Crystal; Space group; Functional; Logarithmic derivative of the magnetic moment with respect to volume; Bulk modulus [GPa]
GaAg2Ba2; C2/m; DFT-r2SCAN; 0.56; 27.5
Sn2RhCe; Cmcm; DFT-r2SCAN; 0.59; 89.6
CrSb2O2Se3; I4/mmm; DFT-r2SCAN; 0.44; 85.5
Ni2La8C; C2/m; DFT-r2SCAN; 3.74; 21.0